DFT results

PBEsol+DMFT gives the (11-20) surface of CoCuAl5 [R3m] (4.2 Å film) a maximum dynamically screened moment of a d shell in the paramagnetic state of 1.011 μ_B, a max. instantaneous d moment of 1.579 μ_B and a quasiparticle mass enhancement factor m*/mb of 2.816. PET-OMAD-S (machine-learned potential) predicts that Au replacing Pd (Au_Pd) (10-fold site) in monoclinic Ti3Co2Pd2As4 [Pm, No. 6] (1-in-6 replacement) has an energy of substitution of 1.06 eV. DFT (r2SCAN) predicts that a neutral La-on-Co antisite (La_Co) in tetragonal LaCoGa6 [P4/mmm, No. 123] (supercell of 32 atoms) has an average outward breathing displacement of the defect's nearest neighbours of 0.404 Å and a max. displacement of host atoms of 0.404 Å. vdW-DF predicts that a neutral vacant S site (Va_S) (next to 2 Mo and 1 Re) in orthorhombic Mo3ReS6Se2 [Pmm2, No. 25] (24-atom cell, μi = μi(pure element)) (remark: doubtful: it includes the strain energy of another functional's geometry) has a defect formation energy of 1.68 eV. DFT (r2SCAN) gives monoclinic SrAgVTe3(010) [P21/m, No. 11] (8.4-Å-thick slab) an ionisation energy of 4.43 eV. MACE-MPA-0 (machine-learned potential) predicts that orthorhombic Ta6W5Ru [Immm, No. 71] has a lowest q = 0 optical phonon frequency ν_opt (minus sign if imaginary) of 110.4 cm^-1. DFT (LDA) predicts that a (0001)-oriented surface of trigonal Te (tellurium) [P3121, No. 152] (6.0-Å-thick slab) has a surface energy of 0.29 J m-2. DFT-PBEsol predicts that monoclinic NiAuSn3(110) [P21/c, No. 14] (9.2-Å-thick slab) has a density of states within about 0.2 eV of the Fermi energy of 0.395 states/eV per atom. hybrid DFT (HSE06) predicts that a (100) film of Ir2CoNi (about 7 Å thick) (remark: doubtful) has a work function φ of 4.90 eV. r2SCAN+rVV10 predicts that Cd replacing Mg (Cd_Mg) (next to 12 Mg) in tetragonal Mg3Sc2Ru [P4/mmm, No. 123] (1-in-27 replacement) has a density of states within about 0.4 eV of the Fermi energy of 0.415 states/eV per atom. DFT (r2SCAN) gives Si replacing In (Si_In) in tetragonal Ba2Zn4InGe3 [P-4m2, No. 115] (1-in-4 replacement) a density of states within about 0.4 eV of the Fermi energy of 0.261 states/eV per atom. HLE17 gives monoclinic Na3HoCl6(010) [P21/c, No. 14] (7.2-Å-thick slab) a largest single-site spin moment (m_max) of 3.648 μ_B.